DFT results

When an ordered monolayer of the amine C10H6F17N (R-NH2 → RNH2*, R = 1H,1H,2H,2H-perfluorodecyl) on bare (001) surface of the monoclinic polymorph of WO3 (grafting density 3.69 molecules/nm², 2 per simulation cell) is calculated with r2SCAN+rVV10 on rev-vdW-DF2 geometries (remark: not checked against measurements), the reaction energy per molecule (from the uncoated surface and the gas, negative if favourable) is -2.43 eV.
When a complex of H at an interstitial site and F at an interstitial site in monoclinic hafnium oxide (charge +1, spin 1/2, about C1 symmetry, nucleus: O with 1 F at 2.12 Å, 3 Hf at 2.17 to 2.22 Å and 1 O at 2.23 Å, with the most spin) is calculated with r2SCAN on HSE06 geometries (remark: in a test radical the isotropic part was over 25% off the all-electron value), the isotropic ¹⁷O hyperfine coupling a is -104 MHz and the axial ¹⁷O hyperfine coupling b (A∥ = a + 2b) is -109 MHz.